Computed values

| Compound | Symmetry | System | Method | Remark | Result | measured |
|---|---|---|---|---|---|---|
| SrCaMg₂Zn₂Ge₄ | C222, #21 | -2% uniaxial strain along [001] | DFT-PBEsol | doubtful | density of states within about 0.2 eV of the Fermi level 0.372 states/eV per atom | - |
| Sb₂InSn | P4/mmm, #123 | -3% biaxial strain in the (001) plane | optB88-vdW | doubtful: the k-mesh, or the interpolation on it, may be too coarse | density of states within about 0.2 eV of the Fermi level 0.551 states/eV per atom; mean Fermi velocity 8.441 10⁵ m/s | - |
| LaCoSb₂ | P4/nmm, #129 | - | mBEEF | - | density of states within about 0.2 eV of the Fermi level 0.511 states/eV per atom; spin polarisation near the Fermi level -28.89 %; largest spin moment on one atom 1.333 μB | - |
| CaYFe₂O₅ | P4/mmm, #123 | on the lattice of BaYFe2O5 | DFT-r2SCAN | - | density of states within about 0.2 eV of the Fermi level 0.193 states/eV per atom; spin polarisation near the Fermi level -57.68 %; largest spin moment on one atom 3.782 μB | - |
| L12 Fe3Pt | Pm-3m | -0.5% biaxial strain in the (111) plane | DFT-PBEsol | - | density of states within about 0.2 eV of the Fermi level 1.117 states/eV per atom; mean Fermi velocity 3.194 10⁵ m/s; spin polarisation near the Fermi level -43.74 %; largest spin moment on one atom 2.672 μB; energy relative to the unstrained cell 0.966 meV/atom; mean in-plane stress, positive in tension -1.822 GPa | unstrained Fe3Pt (Cu3Au type, Pm-3m): ordered moment 2.7 μB (for Fe, 4.2 K, atomically ordered) |
| HfSbTe4 | C2/m | - | HSE06+D3(BJ) | - | density of states within about 0.2 eV of the Fermi level 0.322 states/eV per atom | - |
| AgInSn | P4mm, #99 | at 4 GPa | DFT (LDA) | - | density of states within about 0.2 eV of the Fermi level 0.406 states/eV per atom | - |
| Mg₂NiAg | Fm3̄m, #225 | - | SCAN | - | density of states within about 0.2 eV of the Fermi level 0.417 states/eV per atom; mean Fermi velocity 8.039 10⁵ m/s | - |
| Ga₃As₂Sb | Immm, #71 | on the lattice of In3As2Sb | DFT-r2SCAN | - | density of states within about 0.2 eV of the Fermi level 0.597 states/eV per atom | - |
| γ-CuTi-type TiAg | - | - | LAK | - | density of states within about 0.2 eV of the Fermi level 0.372 states/eV per atom | - |
| Sc₃Pd₂Hg | P4/mmm, #123 | - | DFT-r2SCAN | - | density of states within about 0.2 eV of the Fermi level 0.630 states/eV per atom | - |
| LaZn3Al | I4mm | at 2 GPa | DFT-r2SCAN | - | density of states within about 0.2 eV of the Fermi level 0.392 states/eV per atom | - |
| InRuGa | Cmcm, #63 | - | DFT-r2SCAN | doubtful: the average over energy may be far from the value at the Fermi level itself, and can even change the other way | density of states within about 0.2 eV of the Fermi level 0.318 states/eV per atom | - |
| InTe | Pm-3m | at 3 GPa | mBEEF | - | density of states within about 0.2 eV of the Fermi level 0.596 states/eV per atom; mean Fermi velocity 8.225 10⁵ m/s | - |
| HfMnPtRh | F-43m | - | WC | - | density of states within about 0.2 eV of the Fermi level 0.784 states/eV per atom; mean Fermi velocity 4.598 10⁵ m/s; spin polarisation near the Fermi level -17.34 %; largest spin moment on one atom 3.905 μB | - |
| Mg₄Pd₃In | P4/mmm, #123 | +1.2% uniaxial strain along [001] | DFT-PBEsol | - | density of states within about 0.2 eV of the Fermi level 0.326 states/eV per atom; energy relative to the unstrained cell 0.155 meV/atom; uniaxial stress, positive in tension 0.110 GPa | - |